First-principles data

Task: estimate the HSE06+rVV10 on r2SCAN+rVV10 geometries result for single Nb atom on freestanding GaSe monolayer with one Se vacancy in the top Se layer (where it lands from above, in a periodic sheet of 63 atoms).
Answer: highest filled level relative to the vacuum (on the atom's side) -5.59 eV and lowest empty level relative to the vacuum (on the atom's side) -3.76 eV

Q: What does r2SCAN+rVV10 give for single Sn adatom on suspended monolayer 1H (trigonal prismatic) MoS₂ with one Mo site occupied by Re (where it lands, in a periodic sheet of 81 atoms)?
A: The highest filled level relative to the vacuum (on the atom's side) is -4.44 eV and the lowest empty level relative to the vacuum (on the atom's side) is -4.23 eV.

Q: What does HSE06+rVV10 on r2SCAN+rVV10 geometries give for lone Re adatom on a suspended 1T-PtSe₂ sheet, one layer thick, with a single Pt vacancy (where it lands from above, in a periodic sheet of 47 atoms)?
A: The highest filled level relative to the vacuum (on the atom's side) is -5.12 eV and the lowest empty level relative to the vacuum (on the atom's side) is -4.39 eV.

Task: estimate the r2SCAN+rVV10 result for lone zinc adatom on suspended monolayer 1H-WSe₂ with one oxygen dopant replacing an Se atom of the upper face (where it lands from above, in a periodic sheet of 81 atoms).
Answer: highest filled level relative to the vacuum (on the atom's side) -5.42 eV and lowest empty level relative to the vacuum (on the atom's side) -3.79 eV